Q: What does DFT (r2SCAN) give for Ru$_{3}$TaB [Pm$\bar{3}$m]?
A: The modulus of rigidity (G) is 190.4 GPa and the Young's modulus is 470 GPa.

Q: What does DFT (r2SCAN) give for VRu2Rh [Cmcm]?
A: The compression modulus is 280 GPa.